Simulation summary

| formula | symmetry | case | theory | remark | net spin moment [μB per atom] |
|---|---|---|---|---|---|
| Fe-Pd compound FePd5 | - | film, in (010) orientation,, about 11 Å thick, with Pt for the outermost Pd | BEEF-vdW | - | 0.84 |
| Co-Cu compound CoCu8 | I4/mmm | (101)-oriented surface, 9.7 Å film | HSE06 hybrid DFT | - | 0.23 |
| chromium zirconium sulfide (Cr2ZrS4) | - | film, in (001) orientation,, about 11 Å thick (on the ordered crystal's own axes), with Se for the outermost S | DFT-LDA | - | 0.35 |
| Co2P2O7 | C2/m | - | r2SCAN meta-GGA | - | 0.55 |
| Co4Fe4PdPt3Ni4 | C2/m | - | DFT (PBEsol) | - | 1.39 |
| Co-Cu-Al compound Co2Cu2Al | I4/mmm | (001)-oriented surface, 7.1 Å film | DFT-LDA | - | 0.27 |
| Co2AlSi | - | (110) film, about 8 Å thick (on the ordered crystal's own axes), with Zn for the outermost Al | DFT (PBEsol) | - | 0.17 |
| Mn-Pd-Ni compound MnPdNi3 | Cm | - | DFT (PBEsol) | doubtful | 0.50 |